First-principles data

Q: What does LAK on r2SCAN geometries give for an In atom (with a share of the trapped electrons; neighbours O at 2.15, 2.20 and 2.36 Å; nearest metal Ga at 2.71 Å; 1.49 Å from the defect) at an O vacancy (charge 0; the missing O was bonded to 1 In and 2 Ga; nearest metals In at 1.5 Å, Ga at 1.7 Å, Ga at 2.8 Å, Zn at 3.2 Å and Zn at 3.3 Å) in amorphous In-Ga-Zn-O (In:Ga:Zn = 2:1:1) (remark: such values missed their lab check, which had only other elements; a learned potential made the glass)?
A: The quadrupole coupling C_Q of ¹¹⁵In is -412 MHz and the field-gradient asymmetry η is 0.38.